Calculated properties

Calculations on Ca2GaMoO6 in P21/c, no. 14 with r2SCAN+U yield an elastic constant (C11) of 276 GPa, an elastic constant (C12) of 131 GPa, an elastic constant (C13) of 118 GPa, an elastic constant (C22) of 286 GPa, an elastic constant (C23) of 129 GPa and an elastic constant (C33) of 301 GPa.

With DFT-r2SCAN, we obtain for Ru2AlP in Cmcm, no. 63 an elastic constant (C44) of 131 GPa, an elastic constant (C55) of 118 GPa and an elastic constant (C66) of -1.3 GPa.

Calculations on SrPd2Al in Pmmn, no. 59 with DFT-r2SCAN yield an elastic constant (C11) of 132 GPa, an elastic constant (C12) of 41.0 GPa, an elastic constant (C13) of 36.2 GPa, an elastic constant (C22) of 91.7 GPa, an elastic constant (C23) of 44.5 GPa and an elastic constant (C33) of 83.4 GPa.

With DFT-r2SCAN, we obtain for Y2CuGa in P21/m an elastic constant (C44) of 56.7 GPa, an elastic constant (C55) of 25.9 GPa, an elastic constant (C66) of 57.6 GPa, an elastic constant (C15) of 5.6 GPa, an elastic constant (C25) of -2.4 GPa and an elastic constant (C35) of -7.9 GPa.

Calculations on Ti4VZn in C2/m, no. 12 with DFT-r2SCAN yield an elastic constant (C11) of 154 GPa, an elastic constant (C12) of 107 GPa, an elastic constant (C13) of 82.2 GPa, an elastic constant (C22) of 174 GPa, an elastic constant (C23) of 76.9 GPa and an elastic constant (C33) of 188 GPa.

With r2SCAN+rVV10, we obtain for C14H10O6U in C2/m, no. 12 an elastic constant (C44) of 12.1 GPa, an elastic constant (C55) of 4.9 GPa, an elastic constant (C66) of 5.4 GPa, an elastic constant (C15) of -1.5 GPa, an elastic constant (C25) of 0.8 GPa and an elastic constant (C35) of 1.9 GPa.

With DFT-r2SCAN, we obtain for SrCuInP2 in C2/m, no. 12 an elastic constant (C44) of 7.5 GPa, an elastic constant (C55) of 13.8 GPa, an elastic constant (C66) of 22.8 GPa, an elastic constant (C15) of 10.6 GPa, an elastic constant (C25) of 4.9 GPa and an elastic constant (C35) of 8.1 GPa.

With DFT-r2SCAN, we obtain for NiPt in Pmma, no. 51 an elastic constant (C44) of 102 GPa, an elastic constant (C55) of 8.2 GPa and an elastic constant (C66) of 93.0 GPa.